Relaxed structures from a DFT study of SF6 adsorbed on bare Cu2O(111)

They can include metastable forms and reference structures, such as a clean host or a free molecule. Learned potentials proposed many of the starting structures, and made any amorphous part.

A slab (Cu64F6O32S), relaxed in r2SCAN+rVV10 with the first 48 atoms held:
103
Lattice="11.9648 0 0 -5.9824 10.3618 0 0 0 30" pbc="T T F"
O 3.5 1.739 5
O 9.482 1.739 5
O 0.509 6.92 5
O 6.491 6.92 5
Cu -1.04 2.603 5.627
Cu 4.942 2.603 5.627
Cu -4.031 7.784 5.627
Cu 1.951 7.784 5.627
Cu 3.378 0.077 5.687
Cu 9.361 0.077 5.687
Cu 2.124 2.662 5.716
Cu 8.107 2.662 5.716
Cu 0.387 5.258 5.687
Cu 6.369 5.258 5.687
Cu -0.867 7.843 5.716
Cu 5.116 7.843 5.716
O 0.505 3.472 6.111
O 6.487 3.472 6.111
O -2.486 8.653 6.111
O 3.496 8.653 6.111
Cu -2.011 4.684 6.224
Cu 3.971 4.684 6.224
Cu -5.002 9.865 6.224
Cu 0.98 9.865 6.224
O -0.15 0.395 7.472
O 5.833 0.395 7.472
O -3.141 5.576 7.472
O 2.841 5.576 7.472
Cu 0.05 3.676 7.914
Cu 6.032 3.676 7.914
Cu -2.941 8.857 7.914
Cu 3.041 8.857 7.914
Cu 1.334 1.229 8.211
Cu 4.325 1.218 8.158
Cu 7.316 1.229 8.211
Cu 10.307 1.218 8.158
Cu -1.658 6.41 8.211
Cu 1.334 6.399 8.158
Cu 4.325 6.41 8.211
Cu 7.316 6.399 8.158
Cu 2.772 3.872 8.253
Cu 8.754 3.872 8.253
Cu -0.219 9.053 8.253
Cu 5.763 9.053 8.253
O 2.842 2.11 8.836
O 8.824 2.11 8.836
O -0.149 7.291 8.836
O 5.833 7.291 8.836
O 5.688 3.714 9.738
O -0.154 3.944 9.741
O -3.283 8.895 9.737
O 2.836 9.129 9.741
Cu -1.759 4.676 10.315
Cu 4.265 4.763 10.302
Cu -4.704 9.948 10.3
Cu 1.233 9.864 10.314
Cu 5.672 1.982 10.399
Cu 7.19 4.536 10.44
Cu 1.339 4.836 10.392
Cu -3.301 7.161 10.394
Cu -1.783 9.72 10.441
Cu 4.33 10.02 10.393
Cu -0.11 2.241 10.466
Cu 2.88 7.423 10.457
Cu 2.81 1.864 10.664
Cu 8.985 2.196 10.671
Cu 5.809 7.041 10.667
Cu 0.017 7.384 10.671
O 5.675 0.257 11.072
O -0.158 0.51 11.083
O 8.666 5.435 11.069
O 2.833 5.695 11.079
O 2.765 1.574 12.502
O 9.184 2.338 12.514
Cu 3.221 4.545 12.535
O 5.779 6.73 12.506
O 0.225 7.535 12.514
Cu 6.212 9.676 12.506
Cu 6.815 0.466 12.57
Cu -2.15 5.679 12.554
Cu 1.493 2.872 12.848
Cu 9.194 0.532 12.924
Cu 4.33 2.451 12.947
Cu 7.439 2.794 12.896
Cu -1.258 3.333 12.858
Cu 5.691 4.925 12.887
Cu 0.23 5.734 12.936
Cu 7.347 7.613 12.938
Cu -1.52 7.995 12.896
Cu 4.494 8.007 12.87
Cu 1.76 8.493 12.883
Cu -3.279 10.122 12.859
O 0.28 4.03 13.51
O -3.14 8.449 13.536
O 3.303 9.194 13.516
O 5.825 3.249 13.552
F -0.292 0.912 14.68
F 1.67 1.417 15.619
F -5.156 9.733 15.841
S 0.31 0.824 16.156
F -0.209 2.277 16.441
F 10.913 0.232 16.665
F 0.909 0.737 17.602

A slab (Cu64F6O32S), relaxed in r2SCAN+rVV10 with the first 48 atoms held:
103
Lattice="11.9648 0 0 -5.9824 10.3618 0 0 0 30" pbc="T T F"
O 3.5 1.739 5
O 9.482 1.739 5
O 0.509 6.92 5
O 6.491 6.92 5
Cu -1.04 2.603 5.627
Cu 4.942 2.603 5.627
Cu -4.031 7.784 5.627
Cu 1.951 7.784 5.627
Cu 3.378 0.077 5.687
Cu 9.361 0.077 5.687
Cu 2.124 2.662 5.716
Cu 8.107 2.662 5.716
Cu 0.387 5.258 5.687
Cu 6.369 5.258 5.687
Cu -0.867 7.843 5.716
Cu 5.116 7.843 5.716
O 0.505 3.472 6.111
O 6.487 3.472 6.111
O -2.486 8.653 6.111
O 3.496 8.653 6.111
Cu -2.011 4.684 6.224
Cu 3.971 4.684 6.224
Cu -5.002 9.865 6.224
Cu 0.98 9.865 6.224
O -0.15 0.395 7.472
O 5.833 0.395 7.472
O -3.141 5.576 7.472
O 2.841 5.576 7.472
Cu 0.05 3.676 7.914
Cu 6.032 3.676 7.914
Cu -2.941 8.857 7.914
Cu 3.041 8.857 7.914
Cu 1.334 1.229 8.211
Cu 4.325 1.218 8.158
Cu 7.316 1.229 8.211
Cu 10.307 1.218 8.158
Cu -1.658 6.41 8.211
Cu 1.334 6.399 8.158
Cu 4.325 6.41 8.211
Cu 7.316 6.399 8.158
Cu 2.772 3.872 8.253
Cu 8.754 3.872 8.253
Cu -0.219 9.053 8.253
Cu 5.763 9.053 8.253
O 2.842 2.11 8.836
O 8.824 2.11 8.836
O -0.149 7.291 8.836
O 5.833 7.291 8.836
O 5.687 3.714 9.738
O -0.154 3.943 9.742
O -3.281 8.894 9.737
O 2.836 9.128 9.741
Cu -1.758 4.675 10.315
Cu 4.264 4.762 10.302
Cu -4.702 9.949 10.296
Cu 1.233 9.865 10.314
Cu 5.671 1.982 10.399
Cu 7.189 4.534 10.439
Cu 1.339 4.836 10.392
Cu -3.301 7.159 10.394
Cu -1.782 9.719 10.442
Cu 4.329 10.02 10.392
Cu -0.11 2.24 10.466
Cu 2.88 7.422 10.458
Cu 2.809 1.864 10.665
Cu 8.985 2.195 10.671
Cu 5.809 7.039 10.667
Cu 0.018 7.385 10.67
O 5.675 0.257 11.073
O -0.157 0.509 11.081
O 8.665 5.433 11.068
O 2.833 5.694 11.08
O 2.761 1.57 12.502
O 9.184 2.334 12.514
Cu 3.22 4.54 12.533
O 5.779 6.721 12.505
O 0.225 7.536 12.514
Cu 6.211 9.662 12.494
Cu 6.815 0.461 12.572
Cu -2.152 5.68 12.554
Cu 1.491 2.869 12.849
Cu 9.194 0.528 12.923
Cu 4.327 2.445 12.947
Cu 7.439 2.788 12.896
Cu -1.259 3.333 12.855
Cu 5.691 4.917 12.887
Cu 0.23 5.734 12.934
Cu 7.348 7.604 12.937
Cu -1.52 7.994 12.897
Cu 4.494 7.998 12.869
Cu 1.762 8.491 12.884
Cu -3.282 10.117 12.856
O 0.279 4.031 13.507
O -3.142 8.444 13.535
O 3.306 9.19 13.516
O 5.824 3.241 13.552
F -0.267 0.929 14.637
F 1.707 1.185 15.646
F -5.372 9.621 15.826
S 0.267 0.764 16.132
F -0.078 2.269 16.409
F 10.79 0.343 16.589
F 0.798 0.599 17.598

A slab (Cu64F6O32S), relaxed in r2SCAN+rVV10 with the first 48 atoms held:
103
Lattice="11.9648 0 0 -5.9824 10.3618 0 0 0 30" pbc="T T F"
O 3.5 1.739 5
O 9.482 1.739 5
O 0.509 6.92 5
O 6.491 6.92 5
Cu -1.04 2.603 5.627
Cu 4.942 2.603 5.627
Cu -4.031 7.784 5.627
Cu 1.951 7.784 5.627
Cu 3.378 0.077 5.687
Cu 9.361 0.077 5.687
Cu 2.124 2.662 5.716
Cu 8.107 2.662 5.716
Cu 0.387 5.258 5.687
Cu 6.369 5.258 5.687
Cu -0.867 7.843 5.716
Cu 5.116 7.843 5.716
O 0.505 3.472 6.111
O 6.487 3.472 6.111
O -2.486 8.653 6.111
O 3.496 8.653 6.111
Cu -2.011 4.684 6.224
Cu 3.971 4.684 6.224
Cu -5.002 9.865 6.224
Cu 0.98 9.865 6.224
O -0.15 0.395 7.472
O 5.833 0.395 7.472
O -3.141 5.576 7.472
O 2.841 5.576 7.472
Cu 0.05 3.676 7.914
Cu 6.032 3.676 7.914
Cu -2.941 8.857 7.914
Cu 3.041 8.857 7.914
Cu 1.334 1.229 8.211
Cu 4.325 1.218 8.158
Cu 7.316 1.229 8.211
Cu 10.307 1.218 8.158
Cu -1.658 6.41 8.211
Cu 1.334 6.399 8.158
Cu 4.325 6.41 8.211
Cu 7.316 6.399 8.158
Cu 2.772 3.872 8.253
Cu 8.754 3.872 8.253
Cu -0.219 9.053 8.253
Cu 5.763 9.053 8.253
O 2.842 2.11 8.836
O 8.824 2.11 8.836
O -0.149 7.291 8.836
O 5.833 7.291 8.836
O -0.252 3.798 9.75
O -3.233 8.934 9.745
O 2.742 9.144 9.723
O 5.745 3.784 9.754
Cu 1.239 4.737 10.341
Cu 4.267 4.746 10.331
Cu 2.759 7.411 10.388
Cu 4.276 9.916 10.44
Cu -0.196 2.077 10.458
Cu 5.717 2.067 10.475
Cu 7.238 4.643 10.466
Cu -1.731 4.669 10.476
Cu -3.224 7.235 10.488
Cu -4.685 9.808 10.488
Cu -1.765 9.79 10.495
Cu 1.222 9.924 10.46
Cu 8.777 2.208 10.64
Cu 2.805 1.859 10.652
Cu -0.199 7.245 10.661
Cu 5.759 7.152 10.654
O 2.747 5.65 10.922
O -0.173 0.344 11.147
O 5.673 0.344 11.179
O 8.726 5.517 11.172
O 8.749 2.287 12.444
O 2.759 1.649 12.479
Cu 2.877 4.66 12.527
O 5.609 7.032 12.471
O -0.153 7.198 12.487
Cu 8.766 0.453 12.729
Cu 4.18 8.13 12.712
Cu 1.326 8.231 12.737
Cu -1.56 3.055 12.824
Cu -0.008 5.41 12.828
Cu 6.196 0.562 12.933
Cu 11.338 0.612 12.912
Cu 1.353 2.752 12.885
Cu 7.094 3.019 12.887
Cu 5.458 5.262 12.902
Cu 7.198 7.803 12.919
Cu -1.781 7.889 12.92
Cu -3.277 10.243 12.905
Cu 4.186 2.676 12.989
Cu 8.748 5.106 12.972
O 2.791 9.099 13.255
O -0.009 3.744 13.453
O 5.551 3.63 13.613
O -3.297 8.578 13.553
F 6.892 0.936 14.574
F 10.696 1.012 14.565
F 8.762 4.339 14.624
S 8.79 2.116 15.557
F 8.809 0.797 16.36
F 7.641 2.75 16.373
F 9.926 2.781 16.366

A slab (Cu64F6O32S), relaxed in r2SCAN+rVV10 with the first 48 atoms held:
103
Lattice="11.9648 0 0 -5.9824 10.3618 0 0 0 30" pbc="T T F"
O 3.5 1.739 5
O 9.482 1.739 5
O 0.509 6.92 5
O 6.491 6.92 5
Cu -1.04 2.603 5.627
Cu 4.942 2.603 5.627
Cu -4.031 7.784 5.627
Cu 1.951 7.784 5.627
Cu 3.378 0.077 5.687
Cu 9.361 0.077 5.687
Cu 2.124 2.662 5.716
Cu 8.107 2.662 5.716
Cu 0.387 5.258 5.687
Cu 6.369 5.258 5.687
Cu -0.867 7.843 5.716
Cu 5.116 7.843 5.716
O 0.505 3.472 6.111
O 6.487 3.472 6.111
O -2.486 8.653 6.111
O 3.496 8.653 6.111
Cu -2.011 4.684 6.224
Cu 3.971 4.684 6.224
Cu -5.002 9.865 6.224
Cu 0.98 9.865 6.224
O -0.15 0.395 7.472
O 5.833 0.395 7.472
O -3.141 5.576 7.472
O 2.841 5.576 7.472
Cu 0.05 3.676 7.914
Cu 6.032 3.676 7.914
Cu -2.941 8.857 7.914
Cu 3.041 8.857 7.914
Cu 1.334 1.229 8.211
Cu 4.325 1.218 8.158
Cu 7.316 1.229 8.211
Cu 10.307 1.218 8.158
Cu -1.658 6.41 8.211
Cu 1.334 6.399 8.158
Cu 4.325 6.41 8.211
Cu 7.316 6.399 8.158
Cu 2.772 3.872 8.253
Cu 8.754 3.872 8.253
Cu -0.219 9.053 8.253
Cu 5.763 9.053 8.253
O 2.842 2.11 8.836
O 8.824 2.11 8.836
O -0.149 7.291 8.836
O 5.833 7.291 8.836
O 5.675 3.797 9.736
O -3.178 9.028 9.749
O 2.784 9.07 9.734
O -0.189 3.893 9.754
Cu -1.751 4.697 10.346
Cu -0.181 2.154 10.388
Cu 7.172 4.64 10.436
Cu 1.3 4.772 10.422
Cu -3.238 7.285 10.375
Cu -4.657 9.908 10.437
Cu 4.277 9.914 10.423
Cu 5.735 2.098 10.474
Cu 4.244 4.719 10.466
Cu 2.821 7.375 10.477
Cu -1.685 9.878 10.454
Cu 1.31 9.914 10.457
Cu 8.908 2.267 10.65
Cu 2.712 2.065 10.656
Cu 5.848 7.244 10.664
Cu 0.01 7.366 10.667
O -0.196 0.419 11.035
O 8.679 5.539 10.988
O 5.793 0.372 11.146
O 2.778 5.647 11.126
O 2.609 2.054 12.472
O 9.005 2.448 12.463
O 5.93 7.214 12.493
O 0.196 7.475 12.499
Cu -2.278 5.866 12.559
Cu 4.246 2.894 12.683
Cu 7.31 3.076 12.74
Cu 2.82 0.266 12.843
Cu 9.087 0.659 12.839
Cu 0.008 0.78 12.814
Cu 5.769 5.424 12.827
Cu -4.429 8.042 12.815
Cu 4.503 8.309 12.825
Cu 1.688 8.46 12.849
Cu 2.816 5.118 12.878
Cu -1.448 8.195 12.871
Cu 5.687 0.619 12.965
Cu -1.515 3.425 13.039
Cu 0.053 5.757 13.121
Cu 1.264 3.073 13.321
O 5.74 3.703 13.436
O -2.987 8.925 13.39
O 3.152 9.328 13.388
O -0.109 4.156 13.866
F 0.513 1.326 14.436
F 2.9 4.321 14.49
F 5.594 0.988 14.735
S 5.349 3.117 15.44
F 6.902 2.971 15.548
F 5.363 4.636 15.85
F 5.157 2.628 16.942
